formula  symmetry  system  theory  remark  ²⁹Si Fermi contact term [MHz]  ²⁹Si anisotropic HFCC A_aniso (A∥ = A_iso + 2A_aniso) [MHz]
4H-silicon carbide  -  B-F pair (B_{C}–F_{C}), 4H polytype, charge +1, spin 1/2, on the quasi-cubic site of C and the quasi-cubic site of C, about C1 symmetry, nucleus: Si with 3 C at 1.89 to 1.90 Å and 1 B at 1.96 Å, 6.32 Å from the atom with the most spin  HSE06 hybrid DFT  this charge is never the stable one; the isotropic part lacks core polarization  -25.8  -1.71
diamond cubic silicon  -  interstitial Mn (Mn_{i}), charge +1, spin 2, about C3v symmetry, nucleus: Si with 4 Si at 2.35 to 2.43 Å and 1 Mn at 2.40 Å, 2.4 Å from the atom with the most spin  HSE06 hybrid DFT  the isotropic part lacks core polarization  15.0  1.38
quartz (silicon dioxide)  P3221  C-C pair (C_{Si}–C_{Si}), charge +1, spin 1/2, about C1 symmetry, nucleus: Si with 4 O at 1.61 Å, 3.53 Å from the atom with the most spin  r2SCAN on HSE06 geometries  the isotropic part lacks core polarization  1.75  -0.46
β-Si3N4  P63/m  O on N's site next to P on Si's site, charge -1, spin 1/2, on the N site with 3 Si at a mean 1.73 Å, about C1 symmetry, nucleus: Si with 4 N at 1.73 to 1.76 Å, 2.99 Å from the atom with the most spin  HSE06 hybrid DFT  this charge is never the stable one; the isotropic part lacks core polarization  -35.3  -1.66
HfSiO4 (hafnium orthosilicate)  I41/amd  vacancy-vacancy pair (V_{O}–V_{O}), charge -1, spin 1/2, about C1 symmetry, nucleus: Si with 3 O at 1.69 to 1.70 Å, 3.02 Å from the atom with the most spin  PBEsol on HSE06 geometries  this charge is never the stable one; the isotropic part lacks core polarization  35.1  -5.14